Computed values

When ordered Zr₀.₅Ti₀.₅As (P-6m2, #187) is calculated with DFT (r2SCAN), the mean Bader charge (Zr) is 1.64 e, the mean Bader charge (Ti) is 1.45 e and the mean Bader charge (As) is -1.54 e.
When La₈PdAs₃Te₄ (R-3m, #166) is calculated with r2SCAN+rVV10, the mean Bader charge (La) is 1.57 e, the mean Bader charge (Pd) is -1.78 e, the mean Bader charge (As) is -1.80 e and the mean Bader charge (Te) is -1.35 e.
We ran r2SCAN+U on Rb2Cu3FeF12 (P1) and found that its mean Bader charge (Rb) is 0.94 e, its mean Bader charge (Cu) is 1.58 e, its mean Bader charge (Fe) is 2.15 e and its mean Bader charge (F) is -0.73 e.
We ran r2SCAN+U on Sr₃NiTc₂O₉ (P-3m1, #164) and found that its mean Bader charge (Sr) is 1.65 e, its mean Bader charge (Ni) is 1.40 e, its mean Bader charge (Tc) is 2.31 e and its mean Bader charge (O) is -1.22 e.
We ran DFT (r2SCAN) on RhTi2Te4 (C2/m) and found that its mean Bader charge (Rh) is -0.15 e, its mean Bader charge (Ti) is 1.39 e and its mean Bader charge (Te) is -0.66 e.
When KPbF₃ (P2₁3, #198) is calculated with DFT (r2SCAN), the mean Bader charge (K) is 0.89 e, the mean Bader charge (Pb) is 1.58 e and the mean Bader charge (F) is -0.82 e.
We ran r2SCAN+rVV10 on CuAgGa₂Po₂Se₂ (C2, #5) and found that its mean Bader charge (Cu) is 0.31 e, its mean Bader charge (Ag) is 0.20 e, its mean Bader charge (Ga) is 0.76 e, its mean Bader charge (Po) is -0.28 e and its mean Bader charge (Se) is -0.73 e.
We ran r2SCAN+U on CuMg₂Ta₂O₈ (C2/c, #15) and found that its mean Bader charge (Cu) is 1.35 e, its mean Bader charge (Mg) is 1.76 e, its mean Bader charge (Ta) is 2.98 e and its mean Bader charge (O) is -1.35 e.
We ran DFT (r2SCAN) on Ag₃Au₄In (I4/mmm, #139) and found that its mean Bader charge (Ag) is 0.17 e, its mean Bader charge (Au) is -0.33 e and its mean Bader charge (In) is 0.81 e.
When SbAs₃Se₆ (P2₁/m, #11) is calculated with r2SCAN+rVV10, the mean Bader charge (Sb) is 1.01 e, the mean Bader charge (As) is 0.61 e and the mean Bader charge (Se) is -0.47 e.
We ran DFT (r2SCAN) on ScZrGa₃ (Cmcm, #63) and found that its mean Bader charge (Sc) is 1.45 e, its mean Bader charge (Zr) is 1.12 e and its mean Bader charge (Ga) is -0.86 e.
When Na₂TlRhO₄ (P2/m, #10) is calculated with DFT (r2SCAN), the mean Bader charge (Na) is 0.87 e, the mean Bader charge (Tl) is 1.43 e, the mean Bader charge (Rh) is 1.32 e and the mean Bader charge (O) is -1.12 e.